We ran r2SCAN+rVV10 on Cd5TeS4 (P3m1) and found that its atomic volume is 26.8 Å^3/atom.
When Ti5AuIn2 (I4/mmm) is calculated with r²SCAN, the atomic volume is 18.1 Å^3/atom.
We ran r²SCAN on Ca4MgGa (C2/c) and found that its atomic volume is 34.1 Å^3/atom.
When Rb2Li2ZrS4 (C2/m) is calculated with r²SCAN, the atomic volume is 22.9 Å^3/atom.
When Mg3Ni3O8Pd (R-3m, No. 166) is calculated with r2SCAN+U, the atomic volume is 9.9 Å^3/atom.
When ordered Ba0.5Sr0.5Sn2 (F-43m, No. 216) is calculated with r²SCAN, the atomic volume is 31.8 Å^3/atom.
When Cr3RuN (Pm-3m) is calculated with r²SCAN, the atomic volume is 11.8 Å^3/atom.
We ran r²SCAN on B2Hf2Ru5Ta (P4/mbm, No. 127) and found that its atomic volume is 13.7 Å^3/atom.
When F6Fr2GdK (P-1, No. 2) is calculated with r²SCAN, the atomic volume is 22.0 Å^3/atom.
When GeLa2Zn5 (Cmcm, No. 63) is calculated with r²SCAN, the atomic volume is 20.4 Å^3/atom.
We ran r²SCAN on CaGeIr2Si (I4mm, No. 107) and found that its atomic volume is 17.3 Å^3/atom.
We ran r2SCAN+rVV10 on AuBi2PtSr (P21/m, No. 11) and found that its atomic volume is 26.6 Å^3/atom.
We ran r2SCAN+rVV10 on Cl7InMg2Rb2 (I4/mmm, No. 139) and found that its atomic volume is 26.4 Å^3/atom.
We ran r²SCAN on IrPt4Rh3 (C2/m, No. 12) and found that its atomic volume is 14.6 Å^3/atom.
When AgGa2In8 (Immm, No. 71) is calculated with r²SCAN, the atomic volume is 24.3 Å^3/atom.
We ran r2SCAN+rVV10 on Ca2Se3Sr (Immm, No. 71) and found that its atomic volume is 27.3 Å^3/atom.